Calculated properties

When LuGa3Al8P12 [P1, no. 1] is calculated with B3LYP, the volume is 21.8 A^3/atom. When Si2Se [Pmmn, no. 59] is calculated with optB86b-vdW, the total magnetic moment per atom is 0.00 μ_B/atom.